1. RbLa4Sb2AsTe2 in R3m, no. 160: r2SCAN+rVV10 formation energy per atom -1.65 eV per atom
2. BiOF (bismuthyl fluoride) in Pnma, no. 62: r2SCAN+D4 formation energy per atom -1.98 eV per atom
3. Ca2Hf2N3 in R-3m: r²SCAN formation energy per atom -1.54 eV per atom
4. WO3 in P2/c: r2SCAN+U formation energy per atom -2.19 eV per atom; vs experiment: WO3 (P21/c): formation enthalpy = -201.45 kcal/mol, or -2.1839 eV/atom (298 K, yellow form)
5. LiTcP in P4/nmm, no. 129: r²SCAN formation energy per atom -0.62 eV per atom
6. Ba2Ge2BN in Ama2, no. 40: r2SCAN+rVV10 formation energy per atom -0.94 eV per atom
7. Ti9O17 in Cm, no. 8: r²SCAN formation energy per atom -3.25 eV per atom
8. Mg10(CN2)9BrCl in P3m1: r2SCAN+rVV10 formation energy per atom -0.86 eV per atom
9. Li2Mo3S4 in R-3: r²SCAN formation energy per atom -1.06 eV per atom
10. CoNi3Si8 in I4/mmm, no. 139: r²SCAN formation energy per atom -0.40 eV per atom
11. Pb9Nb8S16F18 in P-3, no. 147: r²SCAN formation energy per atom -1.88 eV per atom
12. Na3Y4AgSe6S2 in R-3m, no. 166: r²SCAN formation energy per atom -1.88 eV per atom